Calculated properties

When the reaction [C6H17N2Si]* + RuCpEt(CO)2 → [C6H17N2Si]Ru(C5H5)Et(CO)* + CO (RuCpEt(CO)2 = dicarbonyl(cyclopentadienyl)(ethyl)ruthenium) at a full inhibitor layer of bis(dimethylamino)dimethylsilane (bound by SiMe2(NMe2)2 → SiC6H17N2* + ½ H2; 1.9 per nm²) on Ru(0001) (clean surface) (1.57 nm² cell) is calculated with optB88-vdW//r²SCAN+rVV10 (remark: not checked against measurements), the reaction energy (from the separated reactants to the adsorbed products) is 1.12 eV and the reaction energy (from the separated reactants to the separated products) is 1.25 eV.
We ran r²SCAN+rVV10 on the reaction Hf(NMe2)4 → C8H23HfN4* + H* (by C-H scission; Hf(NMe2)4 = tetrakis(dimethylamido)hafnium) at a full inhibitor layer of acetylacetone (enol) (bound by Hacac → C5H7O2* + ½ H2; 3.3 per nm²), less one molecule per cell, on Mo(110) (clean surface) (1.54 nm² cell) (remark: not checked against measurements) and found that its reaction energy (from the separated reactants to the adsorbed products) is -0.86 eV.